formula & space group & theory & remark & density of states within about 0.2 eV of the Fermi level [states/eV per atom] \\
\hline
Pd₅AlGe & P4/mmm & vdW-DF3-opt2 & - & 0.331 \\
TiRuNiAl & F4̄3m & rMS-RPBEl & doubtful: the average over energy may be far from the value at the Fermi level itself, and can even change the other way & 0.730 \\